Simulation summary

[HSE06 (relaxed in HSE06)] one F atom replacing one O atom in amorphous In-Ga oxide (In:Ga atomic ratio 2:1), mean of the values at the individual sites (remark: a learned potential made the glass; not checked against measurements; a lower hop is often missed; one hop doesn't show how mobile it is; the sites that gave a value needn't be typical): lowest F hopping barrier, q = +1 = 1.42 eV
[DFT-HSE06] interstitial O in amorphous In-Ga oxide (In:Ga = 1:2), mean over sites (remark: a learned potential made the glass; not checked against measurements; it may sooner change its charge at some sites; a lower hop is often missed): lowest single-hop barrier (charge -2, the spare oxide ion moves on) = 1.07 eV
[DD-PBE0] low-density a-InGaZnO₄ (4.75 g/cm³) with interstitial O, mean of the values at the individual sites (remark: a learned potential made the glass; not checked against measurements; it may sooner change its charge at most sites; a lower hop is often missed): lowest single-hop barrier (charge 0, the O-O bond passes to another pair of O) = 1.76 eV
[HISS] amorphous gallium zinc oxide (Ga:Zn = 2:1 in atomic ratio) with interstitial fluorine, mean of the values at the individual sites (remark: a learned potential made the glass; not checked against measurements; a lower hop is often missed; one hop doesn't show how mobile it is): lowest F hopping barrier, q = -1 = 0.76 eV
[DFT-r2SCAN] interstitial Cl in amorphous In-Ga-Zn oxide (In:Ga:Zn = 3:1:1), mean over sites (remark: a learned potential made the glass; not checked against measurements; a lower hop is often missed; one hop doesn't show how mobile it is): lowest Cl hopping barrier, q = -1 = 1.08 eV